First-principles data

* Ni2SiGe (Pmc21): SevenNet-0 (machine-learned potential) compression modulus 148 GPa
* CdHgS4Zn2 (P3m1, no. 156): PBE compression modulus 58 GPa
* C3Ge2Mo (P63mc, no. 186): PET-OMat-S (machine-learned potential) compression modulus 174 GPa
* Br3Cl3Ru2 (Amm2, no. 38): vdW-DF-C09 compression modulus 30 GPa
* AgAu2Br8Li (P-1, no. 2): SevenNet-0+D3(BJ) (machine-learned potential) compression modulus 18 GPa
* Pb3STe2 (I4/mmm, no. 139): PET-MAD-S 1.6 (machine-learned potential) compression modulus 41 GPa
* Al5Cu3Zn2 (Cm, no. 8): PET-OMAD-S (machine-learned potential) compression modulus 95 GPa
* Ag4NiPdSn2 (Pm, no. 6): MACE-MPA-0 (machine-learned potential) compression modulus 83 GPa
* hexagonal-diamond Ge: MACE-MPA-0 (machine-learned potential) compression modulus 77 GPa [measured: Ge (diamond, Fd-3m): bulk modulus = 77.2 GPa (298 K)]
* Rh: PBEsol compression modulus 297 GPa [measured: bulk modulus = 280 GPa (fcc, 298 K, annealed)]
* GeSc2Te4 (Cccm): PET-OMat-S (machine-learned potential) compression modulus 46 GPa
* rock salt CTi: GFN1-xTB (tight binding) compression modulus 273 GPa [measured: bulk modulus = 242 GPa (NaCl structure, from elastic constants)]
* AlBa2NbO6 (Fm-3m, no. 225): SevenNet-0 (machine-learned potential) compression modulus 153 GPa
* Cl12Cs4GeSn (R-3m, no. 166): PBEsol compression modulus 11 GPa
* AsGaInSb (R3m, no. 160): PBEsol compression modulus 54 GPa
* B4Ga3LaO12 (R32, no. 155): SevenNet-l3i5 (machine-learned potential) compression modulus 163 GPa
* AuCu3-type Sn3Y (Pm-3m, no. 221), fixed YIn3 cell: r2SCAN compression modulus 79 GPa
* Cd2MgS4Zn (P3m1, no. 156): MACE-MPA-0+D3(BJ) (machine-learned potential) compression modulus 60 GPa
* AlN2Y (P4/mmm, no. 123), fixed YScN2 cell: PET-OMat-S (machine-learned potential) compression modulus 127 GPa
* Al2CS (R3m): PBEsol compression modulus 98 GPa
* CdS5Zn4 (R3m, no. 160): PET-MAD-S 1.6 (machine-learned potential) compression modulus 71 GPa
* Bi2Li5Na (P3m1, no. 156), fixed NaLi5Sb2 cell: PET-OMat-S+D3(BJ) (machine-learned potential) compression modulus 34 GPa
* BSb (F-43m, no. 216): rev-vdW-DF2 compression modulus 96 GPa
* CdI2 (P42/nmc), on the lattice of HgI2: LDA compression modulus 18 GPa [measured: unstrained CdI2 (CdI2 type, P-3m1): bulk modulus = 18.04 GPa (298 K, isothermal, Hill average of single-crystal elastic constants, Brillouin scattering)]